First-principles data

Compound	Symmetry	System	Method	Remark	Result
amorphous In-Ga-Zn oxide (In:Ga:Zn = 2:3:1)	-	O atom (bonded to 1 In and 2 Ga at 1.86 to 2.08 Å), defect-free, quenched sample 3	LAK on r2SCAN geometries	such values missed their lab check; a learned potential made the glass	electric quadrupole coupling constant C_Q of the O-17 nucleus 3.96 MHz
interstitial F in the subsurface of Al-terminated Al₃Ti(110)	-	most favorable subsurface site in the top 2.15 Å for the most weakly adsorbed atom at a coverage of 5.7 F atoms per nm² (4 per supercell), the rest left on the surface	BEEF-vdW on rescaled rev-vdW-DF2 geometries	the same calculation in rev-vdW-DF2 missed its lab check on pure metals	E − E(F on surface) 1.80 eV
Ru₂Al₃	I4/mmm	Hf diffusion via vacancies, on the Al sublattice, in a pair with one Al vacancy	optB86b-vdW on r2SCAN geometries	not checked against measurements; a lower, disordered structure isn't counted	Eb(solute–vacancy), with Eb > 0 for attraction 0.01 eV
an extra Ge atom in amorphous Zr41Si11N48	-	relaxed from the largest voids, mean over sites	PBEsol on r2SCAN geometries	the same calculation in r2SCAN missed its lab check; a learned potential made the glass; an estimate, as the glass settled further at some sites; single hops understate the barrier to diffusion	solution energy at the easiest hop's saddle against bulk Ge 1.12 eV
c-Si	-	complex of H at an interstitial site and a substitutional Se impurity (Hᵢ–Se_Si), lowest-energy configuration for each charge state	DFT-r2SCAN	-	minimum eigenvalue of the elastic dipole tensor P(q = +1), electron chemical potential at the VBM (positive for a defect that expands the host) 4.2 eV; intermediate principal component of the defect elastic dipole in charge state +1, Fermi energy at the valence-band maximum, positive for a defect that expands the host 4.2 eV; largest eigenvalue of the defect force-dipole tensor at charge +1, with the Fermi level at the valence band edge (positive when the defect expands the lattice) 9.0 eV
rutile TiO₂	P4₂/mnm	Cu atom occupying a Ti lattice site (Cu_Ti), charge -3, atom: Ti with 6 O at 1.84 to 2.05 Å, 3.5 Å from the defect	r2SCAN ΔSCF	such values missed their lab check, which had only other elements; less sure, as charge may have moved towards the hole	change in titanium 2p binding energy from its perfect-crystal value -0.77 eV; final-state contribution to the Ti 2p core-level shift relative to the perfect crystal -0.42 eV
ferroelectric orthorhombic HfO₂	-	Zr atom occupying a Hf lattice site (Zr_Hf), total magnetic moment 0 μB for q = 0 and 1 μB for q = -1	DFT-r2SCAN	from an extrapolated curve; such barriers missed their lab check, and real ones can be far lower	electron capture barrier Eb (classical, CCD, initial charge state q = 0) 0.11 eV; Marcus activation energy for electron capture by the defect in charge state 0 0.13 eV
bare Ti(0001)	-	surface Ti atom (bonded to H and 9 Ti; 0.1 Å below the adsorbate-free surface's top heavy atom; one of 2 alike) beside reacted SiMe3(NMe2) (split into C5H14NSi (on Ti) and H (on Ti)), coverage 0.84 per nm²	r2SCAN on r2SCAN+rVV10 geometries	other products may be lower	Bader atomic charge q(Ti) in the electronic ground state 0.00 e; Bader charge of Ti with the core hole (hole charge included) -0.58 e; max–min spread in initial-state Ti 2p3/2 chemical shifts among like atoms 0.11 eV
adsorbate-free θ-phase TaN(0001) with Ta as the top layer	-	ordered monolayer of the carboxylic acid C11H5F17O2 (R-COOH → RCOO* + ½ H2, R = 1H,1H,2H,2H-perfluorodecyl), molecular coverage 3.36 nm⁻², 1 per periodic cell	BEEF-vdW on rev-vdW-DF2 geometries	this kind of calculation missed its lab check; such changes were mostly too negative; a carboxylate has bent over, and binds through its carbon too	work function shift ΔΦ on coating -0.38 eV
bixbyite Dy₂O₃	-	Ru at an interstitial site (Ruᵢ)	DD-RSH-CAM	-	r_min(Ru–O), charge state q = +6 1.92 angstrom; r_min(Ru–O), charge state q = +5 1.94 angstrom; r_min(Ru–O), charge state q = +4 1.93 angstrom; r_min(Ru–O), charge state q = +3 2.08 angstrom; r_min(Ru–O), charge state q = +2 2.15 angstrom; r_min(Ru–O), charge state q = +1 2.19 angstrom
reaction NiCp(NO)* → Ni(Cp)* + NO* on Al/Ni-terminated NiAl(110) precovered with 6.4 CH3 per nm²	-	in-plane cell area 0.94 nm²	rev-vdW-DF2	this method missed its lab check on clean surfaces' barriers; the saddle has no imaginary mode on a rigid slab	Ea from the adsorbed reactant 0.79 eV; energy of the activated complex relative to the reactant in the gas phase -0.85 eV; transition-state energy relative to that on the clean surface, both referenced to the gas phase 0.66 eV
bare Ir(111)	-	band of the bend of CH bonded to two C, Ir and Pt (mixed with the C-C stretch of CH bonded to two C and Pt; wag of CH2 bonded to C and Ir; the 4th highest in wavenumber of 5 such; one mode per cell) at the reacting site after the step Pt(MeCp)Me3 → C9H15Pt* + H* (Pt(MeCp)Me3 dissociates at a C-H bond of the ring's methyl), 1.0 nm² cell	r2SCAN+rVV10	the product may have lower forms	portion of the band attributable to the stated motion 38 %
the aqueous cleavage of the Si-Cl bond of Si(SiH3)3-Cl (a cluster model of silicon after a halogen's etch) by HF	-	4 further explicit waters, etchant at 1 mol/L, associative path	ωB97M-V/SMD//B3LYP-D4	this method missed its lab check	gas-phase electronic component of the free-energy barrier at 25 °C 1.3 kJ/mol; implicit-solvent correction to the activation free energy at 25 °C -43.2 kJ/mol; zero-point vibrational energy (ZPVE) contribution to the Gibbs energy of activation at 25 °C 15.8 kJ/mol; thermal enthalpy contribution to the Gibbs free energy of activation at 25 °C -2.9 kJ/mol; −TΔS‡ at 25 °C 63.3 kJ/mol
tetragonal SrTiO3	I4/mcm	Zn on Ti's site, net spin 1 μB at charge -1 and 0 μB at charge -2	HISS	one charge is never the lowest (negative U); depends on the cell's size; may include a distortion of the host itself; from an extrapolated curve; such values missed their lab check	energy released on relaxing charge state -1 from the equilibrium geometry of charge state -2 to its own 1.34 eV; mean number of phonons emitted (Huang–Rhys factor) on relaxing in charge state -1 from the charge -2 geometry 42
aqueous conversion of [In(C10H13N2O8)(H2O)] (capped trigonal prismatic, singlet, ligand bound by 2 amine N and 4 carboxyl O, protonated at carboxyl O) to [In(C10H13N2O8)(H2O)2] (capped octahedral, singlet, ligand bound by 2 amine N and 3 carboxyl O, protonated at carboxyl O)	-	balanced by liquid water; ligand, in any protonation state: ethylenediaminetetraacetate	PBE0-D3(BJ)/SMD//B3LYP-D4 with no outer waters	not checked against measurements	standard Gibbs free energy change at 25 °C 21.0 kJ/mol
NiSi	Pnma	free-standing 1.28 nm thick (100) film, 20 atomic layers, both faces Si-terminated and cut 0.87 Å above the next Ni layer, with 5.4 O atoms/nm² adsorbed in an ordered layer on the top face	RPBE on rescaled r2SCAN geometries	this method missed its lab check on elements' work functions	(Φ_top + Φ_bottom)/2 5.28 eV